First-principles data

* silver aluminum selenide (AgAl2Se4) [#111]: DFT (LDA) lowest optical phonon frequency at Γ (imaginary shown as negative) 61.73 cm^-1